formula; symmetry; case; method; remark; result; experiment
CoPdNi; -; thin film exposing the (11-20) face, thickness ≈ 8 Å, Pt substituted for the outermost Pd; r²SCAN; -; WF 4.7 eV; -
α-quartz SiO2; P3_121, No. 152; (0001)-oriented surface, 5.4 Å thick layer; r²SCAN; doubtful: it includes the strain energy of another functional's geometry; γ_surf 2.6 J m⁻²; SiO2 (quartz, P3121): mean surface energy = 0.78 J/m² (powder)
Al4Co3Ru; Im-3m, No. 229; -; PET-MAD-S 1.6 (machine-learned potential); -; "G_Hill 140.5 GPa; Hill Young's modulus EH 337.9 GPa; mixing energy relative to AlRu and AlCo in the Pm-3m structure -22.2 meV per atom; isotropic Poisson ratio (VRH) 0.202; longitudinal wave velocity of the polycrystalline aggregate 7.472 km/s; vt (polycrystal) 4.566 km/s"; -
wurtzite ZnSe; P63mc; (10-10) surface, 6.9 Å film; GGA-PBEsol; -; "average nearest-neighbor distance 2.372 Å; film thickness (nucleus to nucleus) 5.035 Å; separation of the closest pair of atoms 2.331 Å"; -
AlGaP2; P-4m2, No. 115; -; MACE-MPA-0+D3(BJ) (machine-learned potential); -; mixing energy relative to AlP and GaP in the F-43m structure 4.870 meV per atom; -
SnGe3; P-6m2, No. 187; substitutional In impurity at the Sn site, with 25% indium; WC; -; calculated occupied-unoccupied gap 0.000 eV; -
Hf3ZrN4; P4/mmm, No. 123; substitutional B impurity at the N site (next to 2 Hf and 4 Zr), on 1 of 16 sublattice sites; r²SCAN; -; "a 3.215 Å; c-axis length 9.111 Å; average distance from the impurity site to the 6 nearest atoms 2.267 Å; ΔV_atom/V_atom 1.249 %"; -
InTaS2Se2; P2_1/c, No. 14; (001)-oriented surface, 9.5 Å thick layer; r²SCAN; -; EA 4.7 eV; -
Ti3CN2; Immm, No. 71; -; GGA-PBEsol; -; "a 2.992 Å; b lattice parameter 4.227 Å; c-axis length 8.996 Å"; -
HfSSe; -; nanosheet; GGA-PBEsol; doubtful; ionization potential (IP) 6.6 eV; -
GeSi7; P2_1/m, No. 11; substitutional Ga impurity at the Si site (site 4 of 7), on 1 of 28 sublattice sites; GGA-PBEsol; -; substitution energy 0.7 eV; -
NaCrSe2; R-3m, No. 166; substitutional Pt impurity at the Cr site, with 14.3% platinum; LAK; -; "calculated largest Eg near the Fermi energy 1.284 eV; calculated occupied-unoccupied gap 0.000 eV"; -
Zn6STe5; Cm, No. 8; substitutional Ga impurity at the Zn site (site 6 of 6), on 1 of 18 sublattice sites; GGA-PBE; -; "calculated largest Eg near the Fermi energy 0.412 eV; calculated occupied-unoccupied gap 0.000 eV"; -
Ti2ZrTaGe4Si4; C222, No. 21; -; r²SCAN; -; formation energy -0.4 eV atom⁻¹; -
W3MoS8; Cm, No. 8; -; PBE+D3(BJ); -; cell volume per atom 17 Å3/atom; -
TiPdSi2; Pmc2_1, No. 26; -; revPBE; -; mean density of states in a window of roughly ±0.2 eV centred on EF 0.420 states/eV per atom; -